{"compound": "Al₂TeSe", "space_group": "P6̄m2", "method": "r2SCAN+D4", "effective mass of electrons [mₑ]": 0.48}
{"compound": "TiSiO₄", "space_group": "Cmmm", "method": "TASK", "effective mass of electrons [mₑ]": 1.02}
{"compound": "Na2CO3", "space_group": "C2/m", "system": "+3% biaxial strain in the (001) plane", "method": "LDA", "effective mass of electrons [mₑ]": 0.61}
{"compound": "Pb₄S₂SeTe", "space_group": "Pmm2", "method": "PBE", "remark": "doubtful: the gap is so narrow that the bands may be inverted", "effective mass of electrons [mₑ]": 0.18}
{"compound": "Al4SbAs3", "space_group": "P-43m", "system": "-1.5% uniaxial strain along [001]", "method": "PBE", "effective mass of electrons [mₑ]": 0.14}
{"compound": "Mg2SnSiO6", "space_group": "R3", "method": "LDA", "effective mass of electrons [mₑ]": 0.38}
{"compound": "Cs₂CuAlCl₆", "space_group": "Fm3̄m", "system": "same cell size and shape as Cs₂CuAlBr₆", "method": "PBE", "effective mass of electrons [mₑ]": 0.32}
{"compound": "InGa3P2As2", "space_group": "Pmm2", "system": "-0.5% biaxial strain in the (001) plane", "method": "GLLB-SC", "effective mass of electrons [mₑ]": 0.08}
{"compound": "GeS", "system": "sheet", "method": "r2SCAN", "remark": "doubtful", "effective mass of electrons [mₑ]": 0.58}
{"compound": "SnSiO₄", "space_group": "F4̄3m", "method": "r2SCAN", "effective mass of electrons [mₑ]": 0.50}
{"compound": "Ba2SnGeS4", "system": "sheet", "method": "LDA", "effective mass of electrons [mₑ]": 0.29}
{"compound": "NaLiS₂", "space_group": "P6₃/mmc", "system": "uniaxial strain ∥ [11̄00]: +1.6%", "method": "PBE", "effective mass of electrons [mₑ]": 0.39}